Computed values

crystal; symmetry; system; functional; remark; result
CaBa2H6; Fm-3m, cubic; -; HSE; -; volume per atom 17.0 Å3/atom
Mg8BaAs6; R-3, rhombohedral; -; LDA; -; hole effective mass (harmonic mean over directions) 0.220 m_0
Au4MnTi; Cmmm, orthorhombic; -; GGA-PBEsol; doubtful: it relaxed to a cell whose proportions differ from the given one's by over 8%; "DOS near E_F (about ±0.4 eV) 0.458 states/eV per atom; spin polarization around the Fermi energy 19.98 %; largest normal-mode wavenumber at the simulation cell's Brillouin-zone center 237.9 cm⁻¹; maximum spin magnetic moment on a single atom 4.017 μ_B; ΔH_mix relative to MnAu2 (I4/mmm) and TiAu2 (I4/mmm) 1.051 meV/atom"
TlBiS2; R3m; -; RPA@r2SCAN; -; formation energy -0.54 eV per atom
BaAlBSnO6; R3, rhombohedral; -; MACE-MPA-0 (machine-learned potential); doubtful: the cell and its end members may not have kept one structure; ΔH_mix relative to BaB2SnO6 (R-3) and BaAl2SnO6 (R-3) 145.1 meV/atom
Zn2MgSbS4; I-42m, tetragonal; -; r²SCAN; -; formation energy -0.66 eV per atom
γ-cesium lead triiodide; -; +0.5% (001) biaxial strain; GGA-PBEsol; -; lowest zone-center optical phonon frequency (negative if imaginary) 16.57 cm⁻¹
ScGe2; Cmcm; +3.6% uniaxial strain along [001]; r²SCAN; -; volume per atom 18.7 Å3/atom
InAg3; P-6m2, hexagonal; at the lattice parameters of Ag3Al; r²SCAN; -; "DOS near E_F (about ±0.2 eV) 0.207 states/eV per atom; average band velocity magnitude at E_F 12.11 10⁵ m/s"
NiAlGe; F-43m; at 16 GPa; r2SCAN+SOC; -; volume per atom 13.2 Å3/atom
Nb2Hf2CN3; Pmmm, orthorhombic; -; GGA-PBEsol; -; formation energy -1.46 eV per atom
C2H6Zn; P21/c, monoclinic; -; HSE06+BSE; -; "E_b (lowest direct exciton) 1.455 eV; optical gap (lowest bright exciton) 4.653 eV; n(589 nm) with excitonic effects 1.859"
Pb2HgI3Cl; Cm, monoclinic; -; HSE; doubtful: it relaxed to a cell whose proportions differ from the given one's by over 8%; formation energy -0.76 eV per atom
MgCsN3O6; R3, rhombohedral; -; LDA; doubtful: it includes the strain energy of another functional's geometry; formation energy -1.24 eV per atom
SnGe3; P-4m2, tetragonal; -; r²SCAN; -; "unit-cell parameter a 4.171 Å; unit-cell edge length c 5.928 Å; density ρ 5.420 g/cm3; average nearest-neighbour interatomic distance 2.530 Å; distance from tin to the closest atom in its first coordination shell 2.620 Å; maximum first-shell bond length around tin 2.620 Å"
Rb2I2BrCl; Cm, monoclinic; sheared by +1.12% between the [001] and [010] axes; GGA-PBEsol; -; "lowest zone-center optical phonon frequency (negative if imaginary) 22.23 cm⁻¹; ε_∞ (isotropic average) 3.446; long-wavelength refractive index n_∞ averaged over polarisation directions 1.856"
LiBaInBi2; I-4m2; -; PET-OMat-S (machine-learned potential); without LO-TO splitting; highest Γ-point phonon frequency 216 cm⁻¹
Fe2MoSi; I4/mmm, tetragonal; -; MACE-MPA-0 (machine-learned potential); -; volume per atom 11.8 Å3/atom
Ga4P2AsSb; Pmm2, orthorhombic; -; GGA-PBEsol; -; bulk modulus 70 GPa
Li2CsCl3; Immm, orthorhombic; -; AFQMC; -; cohesive energy (E_coh) 3.553 eV per atom
GaZnAuTi; Pmmm, orthorhombic; -; vdW-DF; without LO-TO splitting; highest Γ-point phonon frequency 233 cm⁻¹
HgZrSe2; R-3m, rhombohedral; -; GGA-PBEsol; -; lowest zone-center optical phonon frequency (negative if imaginary) 25.42 cm⁻¹
BeLi2Si; F-43m, cubic; -; GGA-PBEsol; doubtful: two programs disagree under PBEsol; "Tr(κ_L)/3 at room temperature 9.852 W/(m·K); Tr(κ_L)/3 at room temperature with zero isotopic mass variance 10.25 W/(m·K)"
In2Sc3BiN6; P3m1, trigonal; -; PBEsol+SOC; -; calculated bandgap 0.48 eV